Calculated properties

Within r²SCAN+SOC, Ag2GeS3 [Cc] is found to have a formation energy from the elements of -0.31 eV/atom. In experiments on Ag2GeS3 (Cmc21), the formation enthalpy is -198 kJ/mol (298 K, EMF).

Within MACE-MPA-0 (machine-learned potential), Na5LiO6 [R32] is found to have a formation energy from the elements of -1.17 eV/atom.

Within DFT (LDA), CdHgSeTe [P3m1] (remark: doubtful: it includes the strain energy of another functional's geometry) is found to have a formation energy from the elements of -0.24 eV/atom.

Within DFT (LDA), Cs2Ta2TeSSe4 [P1] (remark: doubtful: it includes the strain energy of another functional's geometry) is found to have a formation energy from the elements of -0.97 eV/atom.